Computed values

CdSTe2Zn2 (I-4m2) (under uniaxial strain of +3% in the [001] direction, other dimensions fixed) was studied in vdW-DF-C09, where its E_strained − E_unstrained equals 5.463 meV/atom and its uniaxial stress (tension positive) equals 2.119 GPa. rhombohedral FeLaO3 (-1% uniaxial strain parallel to [0001]) was studied in PET-OMat-S (machine-learned potential), where its E_strained − E_unstrained equals 0.798 meV/atom and its uniaxial stress (tension positive) equals -2.082 GPa.